Computed values

## YP [Fm-3m], on the lattice of LaP
rev-vdW-DF2 results
calculated energy band gap: 0.00 eV
experimental value: unstrained YP (Fm-3m): band gap 1.0 eV

## cubic tripotassium bismuthide, with the lattice vectors of K3Sb
HSE06@PBE results
calculated energy band gap: 0.99 eV